formula	symmetry	case	method	remark	result
Si	-	gallium–gold complex (GaSi–AuSi), charge -2, atom: Si with 3 Si at 2.32 to 2.36 Å and 1 Au at 2.36 Å, 2.4 Å from the defect	r2SCAN ΔSCF	such values missed their lab check; one k-point can split like atoms by about 0.3 eV; the frozen core may make Si's shifts 10 to 20% too large	core-level Si 2p binding-energy shift (relative to the perfect crystal) -1.18 eV; initial-state part of the Si 2p shift (relative to the perfect crystal) -1.11 eV; final-state (screening) part of the Si 2p shift (relative to the perfect crystal) -0.07 eV
wurtzite GaN with Be on 8.33% of the cation sites and Hf on 8.33% of the cation sites	-	stress-free, one quasi-random Ga40Be4Hf4N48 cell	LDA	not checked against measurements	lattice constant a 3.159 Å; lattice constant c 5.111 Å
adsorbed niobium cluster of 2 atoms on graphene	-	putative global minimum, unreacted with the surface	rev-vdW-DF2	the same calculation in r2SCAN+rVV10 missed its lab check	binding energy per atom against isolated adatoms (positive if bound) 1.59 eV; energy to detach one atom as an isolated adatom 3.18 eV; energy per atom relative to the bulk metal 4.08 eV
amorphous In-Ga-Zn oxide (In:Ga:Zn = 3:2:1)	-	O atom (bonded to 3 In; 3.67 Å from the defect) at an O vacancy (charge +2; the missing O was bonded to 4 In; nearest metals In at 2.4 Å, In at 2.4 Å, In at 2.6 Å, In at 2.7 Å and Ga at 3.3 Å)	r²SCAN	not checked against measurements; a learned potential made the glass; includes a lasting rearrangement of the glass; without the cell's charged background, about 0.2 eV higher per unit of positive charge; with the core hole its sign may differ	initial-state O 1s binding-energy shift (relative to its element's mean in the defect-free film) 0.08 eV; initial-state O 1s binding-energy shift (relative to the same atom without the defect) 0.14 eV
NbSi2	P6222, hexagonal	free-standing (0001) nanofilm (thickness 2.2 nm), number of atomic layers N = 10	RPBE on rescaled r2SCAN geometries	-	density of states at the Fermi level 0.590 states/(eV atom)
4H-SiC	-	carbon-site gadolinium (GdC), off-center Gd_C at the k site of the 4H polytype, q = +2, 1 unpaired electron, 1×10²⁰ defects cm⁻³, without phonon-carrier scattering, isotropic average	PBEsol (partly with r2SCAN force constants) + T-matrix and Boltzmann transport	the same calculation in r2SCAN missed its lab check on dopants that give free carriers; leaves out scattering by the defect's spin or reorientation; may not be converged in the phonon mesh; from a small supercell, whose images affect the defect strongly; rough, as its distortion may be an artifact of one k-point	lattice thermal conductivity at 300 K (with only the defect's mass change) 133 W/(m K)
reaction cyclo[CCCCHCH]* → CCHCHCC* on Al-terminated D023-ZrAl3(110)	-	-	harmonic transition-state theory on RPBE//rev-vdW-DF2	-	log10 of the forward rate constant in s⁻¹ (200 °C) 4.1; log10 of the forward rate constant in s⁻¹ (300 °C) 5.7; log10 of the forward rate constant in s⁻¹ (400 °C) 6.8; log10 of the backward rate constant in s⁻¹ (300 °C) 7.2
polar orthorhombic (Pca21) ZrO2 with La on 12.5% of the cation sites and W on 6.25% of the cation sites	-	stress-free, one quasi-random Zr26La4W2O64 cell	HSE06	not checked against measurements	calculated band gap (counting any defect levels) 4.10 eV
β-Si3N4(0001) functionalized with 6.0 NH2 and 6.0 NH per square nanometer	-	reaction N-H* + LaCp3 → N-La(C5H5)2* + CpH (first ligand exchange), simulation cell of area 1.50 nm²	transition-state theory on HSE06-D3(BJ)//r2SCAN+rVV10	r2SCAN+rVV10 missed its lab check on barriers; the products lie above the transition state	log10 of the rate constant of crossing the barrier in s⁻¹ (from the adsorbed state, 100 °C) -6.3; log10 of the rate constant of crossing the barrier in s⁻¹ (from the adsorbed state, 200 °C) -2.0; log10 of the rate constant of crossing the barrier in s⁻¹ (from the adsorbed state, 300 °C) 0.7; log10 of the rate constant of crossing the barrier in s⁻¹ (from the adsorbed state, 400 °C) 2.7
bixbyite In2O3	Ia-3	Ga on In's site next to N on O's site, charge +3, spin 1, on the In site with 6 O at a mean 2.19 Å, about C1 symmetry, nucleus: In with 6 O at 2.09 to 2.44 Å, 3.3 Å from the atom with the most spin	r2SCAN on HSE06 geometries	the ground state is unsure	quadrupole coupling eQVzz/h of ¹¹⁵In 197 MHz; net spin on the atom (in its Voronoi cell) 0.008 electrons
rearranged form of bare monoclinic HfO2(001), then modified (added HCl: 0.9 per nm²)	-	recoil ejection of OH from the surface, OH with 2 O-Hf bonds to the surface given a translational kick straight out along the normal, its O starting 0.94 Å under the highest atom, in a 1.06 nm² cell at 0 K	RPBE on r2SCAN geometries	not checked against measurements	frozen-atom removal energy (to take neutral OH far away with every atom frozen) 5.74 eV
β-Ga2O3	-	tin–lithium complex (SnGa–LiGa), charge +1, spin 1, on the Ga site with 4 O at a mean 1.84 Å and the Ga site with 6 O at a mean 2.00 Å, about Cs symmetry, nucleus: Sn with 6 O at 2.01 to 2.12 Å, part of the defect, 4.49 Å from the atom with the most spin	HSE06	the isotropic part lacks core polarization	isotropic ¹¹⁹Sn hyperfine coupling a 4.07 MHz; axial ¹¹⁹Sn hyperfine coupling b (A∥ = a + 2b) -0.18 MHz